compound	case	functional	remark	result
amorphous In-Ga oxide (In:Ga = 1:2)	O atom (bonded to 3 Ga at 1.83 to 1.88 Å), defect-free, quenched sample 5	HSE06 on r2SCAN geometries	such values missed their lab check; a learned potential made the glass	¹⁷O quadrupolar coupling constant C_Q 5.55 MHz
amorphous gallium zinc oxide with an atomic Ga:Zn ratio of 5:1	O atom (neighbours Ga at 1.88 Å (which has 4 O), Ga at 1.94 Å (3 O), Ga at 1.94 Å (5 O), Zn at 2.47 Å (5 O); 2.66 Å from the defect) at interstitial H (charge -1; as H on metal; nearest metals Ga at 1.5 Å, Zn at 2.1 Å, Ga at 2.5 Å, Ga at 2.8 Å and Ga at 2.9 Å)	LAK on r2SCAN geometries	such values missed their lab check; a learned potential made the glass; usually not the lowest form at this charge	¹⁷O quadrupolar coupling constant C_Q 3.78 MHz; EFG asymmetry parameter η 0.25
amorphous gallium zinc oxide with an atomic Ga:Zn ratio of 1:5	O atom (bonded to 4 Zn; 2.70 Å from the defect) at interstitial H (charge -1; as H on metal; nearest metals Zn at 1.7 Å, Ga at 1.8 Å, Zn at 2.2 Å, Zn at 3.0 Å and Zn at 3.1 Å)	r2SCAN	such values missed their lab check; a learned potential made the glass; usually not the lowest form at this charge; the sign means little, as η is near 1	¹⁷O quadrupolar coupling constant C_Q -1.74 MHz; EFG asymmetry parameter η 0.96
amorphous indium zinc oxide with an atomic In:Zn ratio of 5:1	O atom (bonded to 3 In; 3.21 Å from the defect) at an O vacancy (charge 0; the missing O was bonded to 3 In and 1 Zn; nearest metals In at 2.0 Å, In at 2.2 Å, In at 2.5 Å, Zn at 3.3 Å and In at 3.5 Å)	LAK on r2SCAN geometries	such values missed their lab check; a learned potential made the glass; it may ionize in a larger cell	¹⁷O quadrupolar coupling constant C_Q 4.89 MHz
amorphous In-Ga-Zn oxide (In:Ga:Zn = 2:3:1)	O atom (bonded to 2 In and 1 Ga; 2.21 Å from the defect) at an O vacancy (charge +2; the missing O was bonded to 1 In and 2 Ga; nearest metals Ga at 2.3 Å, Ga at 2.4 Å, In at 2.6 Å, Zn at 2.8 Å and Ga at 3.1 Å)	HSE06 on r2SCAN geometries	such values missed their lab check; a learned potential made the glass; includes a lasting rearrangement of the glass	¹⁷O quadrupolar coupling constant C_Q 4.73 MHz
amorphous indium zinc oxide with an atomic In:Zn ratio of 1:2	O atom (bonded to 2 In and 2 Zn; 3.64 Å from the defect) at interstitial H (charge -1; as a hydroxyl; nearest metals Zn at 2.2 Å, Zn at 2.2 Å, Zn at 2.6 Å, In at 2.7 Å and In at 2.9 Å)	HSE06 on r2SCAN geometries	such values missed their lab check; a learned potential made the glass; it may ionize in a larger cell; metals trap two of the electrons, and in HSE06 such forms are almost never as stable as charge +1	¹⁷O quadrupolar coupling constant C_Q 2.94 MHz
amorphous In-Ga-Zn oxide (In:Ga:Zn = 1:3:6)	O atom (bonded to 1 Ga and 2 Zn; 3.99 Å from the defect) at interstitial H (charge +1; as a hydroxyl; nearest metals Zn at 2.4 Å, Zn at 2.4 Å, Zn at 2.6 Å, Ga at 2.8 Å and Zn at 2.8 Å)	HSE06 on r2SCAN geometries	such values missed their lab check; a learned potential made the glass; includes a lasting rearrangement of the glass; the sign means little, as η is near 1	¹⁷O quadrupolar coupling constant C_Q 4.52 MHz
amorphous In-Ga-Zn oxide (In:Ga:Zn = 1:2:1)	O atom (bonded to 1 In and 2 Ga at 1.88 to 2.15 Å), defect-free, quenched sample 7	r2SCAN	such values missed their lab check; a learned potential made the glass; the sign means little, as η is near 1	¹⁷O quadrupolar coupling constant C_Q 3.69 MHz; EFG asymmetry parameter η 0.97
amorphous gallium zinc oxide with an atomic Ga:Zn ratio of 2:1	O atom (of a hydroxyl; neighbours Ga at 1.92 Å (which has 4 O), Ga at 1.94 Å (5 O); H at 0.990 Å; 0.99 Å from the defect) at interstitial H (charge +1; as a hydroxyl; nearest metals Ga at 2.4 Å, Ga at 2.4 Å, Ga at 2.6 Å, Ga at 2.9 Å and Ga at 2.9 Å)	HSE06 on r2SCAN geometries	such values missed their lab check; a learned potential made the glass; includes a lasting rearrangement of the glass	¹⁷O quadrupolar coupling constant C_Q 6.47 MHz; EFG asymmetry parameter η 0.49
amorphous In-Ga-Zn oxide (In:Ga:Zn = 4:1:1)	O atom (bonded to 3 In and 1 Zn; 2.76 Å from the defect) at an O vacancy holding two H (charge +2; as one H on metal and a hydroxyl; the missing O was bonded to 3 In; nearest metals In at 2.1 Å, In at 2.1 Å, In at 2.2 Å, In at 3.0 Å and In at 3.5 Å)	r2SCAN	such values missed their lab check; a learned potential made the glass; the structure isn't a minimum in HSE06	¹⁷O quadrupolar coupling constant C_Q -0.90 MHz; EFG asymmetry parameter η 0.55
amorphous indium zinc oxide with an atomic In:Zn ratio of 2:1	O atom (bonded to 3 In and 1 Zn at 2.05 to 2.27 Å), defect-free, melt-quenched sample 4	r2SCAN	such values missed their lab check; a learned potential made the glass	¹⁷O quadrupolar coupling constant C_Q 3.64 MHz; EFG asymmetry parameter η 0.84
amorphous Ga-Zn oxide (Ga:Zn = 1:2)	O atom (bonded to 4 Zn at 1.91 to 2.00 Å), defect-free, quenched sample 3	HSE06 on r2SCAN geometries	such values missed their lab check; a learned potential made the glass	¹⁷O quadrupolar coupling constant C_Q 1.57 MHz